{"formula": "FrKF₄", "sg": "C2/c", "xc": "HSE06", "calculated band gap [eV]": 4.34}
{"formula": "Gd₂CoAl₄Ge₂", "sg": "I4/mmm", "xc": "r²SCAN", "Al 3p orbital occupancy per atom": 2.0, "Al 3p-band center vs. EF (occupied states) [eV]": -3.91, "Ge 4s orbital occupancy per atom": 1.3, "Ge 4s-band center vs. EF (occupied states) [eV]": -8.76, "Ge 4p orbital occupancy per atom": 2.9, "Ge 4p-band center vs. EF (occupied states) [eV]": -2.89}
{"formula": "HgNiCoF₆", "sg": "P-31c", "xc": "r2SCAN+U", "volume [Å3/atom]": 13.1}
{"formula": "SrMgSi2P4", "sg": "I-4", "xc": "r²SCAN", "me* [m0]": 0.42}
{"formula": "Au₈AlGe₂", "sg": "Immm", "xc": "r²SCAN", "D(EF) [per eV per atom]": 0.28}
{"formula": "Y2MgRuC", "sg": "P4/mmm", "xc": "r²SCAN", "Re(ε) at 633 nm": 0.02, "ε″(633 nm)": 21}
{"formula": "TlFe₂PdBr₈", "sg": "Cm", "xc": "r2SCAN+U+rVV10", "average Bader volume of Tl [Å3]": 34.1, "average Bader volume of Fe [Å3]": 13.6, "average Bader volume of Pd [Å3]": 16.4, "average Bader volume of Br [Å3]": 34.9}
{"formula": "La₃ZnGe₃", "sg": "Imm2", "xc": "r²SCAN", "elastic modulus c44 [GPa]": 40.0, "elastic modulus c55 [GPa]": 36.9, "elastic modulus c66 [GPa]": 64.8}
{"formula": "NiSnO3", "sg": "R-3", "xc": "r2SCAN+U", "magnetic moment [Bohr magnetons per atom]": 0.00}
{"formula": "Ba₂PtCu₆Ga", "sg": "R-3m", "xc": "r²SCAN", "D(EF) [per eV per atom]": 0.36}
{"formula": "Ag₃SiS₄", "sg": "Pmn2₁", "xc": "r²SCAN", "Vzz(Si) [×10²¹ V/m²]": -0.49, "quadrupole asymmetry parameter for silicon": 0.50}
{"formula": "Mg₂Co₅SiB₂", "sg": "P4/mbm", "xc": "r²SCAN", "D(EF) [per eV per atom]": 0.22}
{"formula": "Cs₂AgAlAs₂", "sg": "Ibam", "xc": "r2SCAN+rVV10", "occupied As 4s band center relative to the valence band maximum [eV]": -10.16, "As 4p orbital occupancy per atom": 4.3, "occupied As 4p band center relative to the valence band maximum [eV]": -2.07}
{"formula": "TlZrF₅", "sg": "P2₁/c", "xc": "r²SCAN", "bulk modulus K [GPa]": 50}
{"formula": "CaRuGa₂", "sg": "Pnma", "xc": "r²SCAN", "volume [Å3/atom]": 18.8}
{"formula": "Ca₅Bi₆O₈Cl₁₂", "sg": "Immm", "xc": "r²SCAN", "Cl 3p orbital occupancy per atom": 5.7, "occupied Cl 3p band center relative to the valence band maximum [eV]": -1.87}
{"formula": "CrRh₅Al₄", "sg": "P4/mmm", "xc": "r²SCAN", "Cr 3d orbital occupancy per atom": 4.8, "Cr 3d-band center vs. EF (occupied states) [eV]": -1.96, "Rh 4d orbital occupancy per atom": 8.5, "Rh 4d-band center vs. EF (occupied states) [eV]": -3.29, "Al 3p orbital occupancy per atom": 2.0, "Al 3p-band center vs. EF (occupied states) [eV]": -4.62}
{"formula": "Ca2La2In2N", "sg": "I41/amd", "xc": "r²SCAN", "Re(ε) at 633 nm": 3.0, "ε″(633 nm)": 20}
{"formula": "CaRh₂B₂", "sg": "Fddd", "xc": "r²SCAN", "interband imaginary permittivity ε″ at 0.5 eV": 29, "interband imaginary permittivity ε″ at 0.75 eV": 28, "interband imaginary permittivity ε″ at 1 eV": 25, "interband imaginary permittivity ε″ at 1.25 eV": 25, "interband imaginary permittivity ε″ at 1.5 eV": 16, "interband imaginary permittivity ε″ at 2 eV": 19}
{"formula": "K₃Mn₂Br₅Cl₂", "sg": "I4/mmm", "xc": "r2SCAN+U+rVV10", "mean net atomic charge of K from Bader analysis [e]": 0.88, "mean net atomic charge of Mn from Bader analysis [e]": 1.38, "mean net atomic charge of Br from Bader analysis [e]": -0.76, "mean net atomic charge of Cl from Bader analysis [e]": -0.81}
{"formula": "Ti₈Cu₃Zn", "sg": "P4/mmm", "xc": "r²SCAN", "volume [Å3/atom]": 15.4}
{"formula": "HgCrPoO₆", "sg": "C2/c", "xc": "r²SCAN", "mean net atomic charge of Hg from Bader analysis [e]": 1.07, "mean net atomic charge of Cr from Bader analysis [e]": 2.21, "mean net atomic charge of Po from Bader analysis [e]": 2.51, "mean net atomic charge of O from Bader analysis [e]": -0.97}
{"formula": "Ag2ZnCoF6", "sg": "P21/c", "xc": "r2SCAN+U", "elastic modulus c46 [GPa]": -0.4}
{"formula": "Na₂BaPa₂O₇", "sg": "I4/mmm", "xc": "r²SCAN", "E(VB) − E(VB−1) [eV]": 0.00}